According to HSE06, Co2MnFe (P4/mmm) has a calculated E_gap of 0.00 eV.